* reaction Al(C2H5)3* + Ti(N(CH3)2)2Cl2* → Al(C2H5)3Cl* + Ti(N(CH3)2)2Cl* on Al-terminated γ-TiAl(110): r2SCAN+rVV10//rev-vdW-DF2 (remark: this method puts whole depositions too far uphill; the slab's lower magnetic state isn't used) ΔE of reaction with adsorbates at infinite separation 0.42 eV
* CHNH* → CNH* + H* on Ru(10-11): r2SCAN+rVV10//rev-vdW-DF2 (remark: not checked against measurements) ΔE of reaction with adsorbates at infinite separation -0.20 eV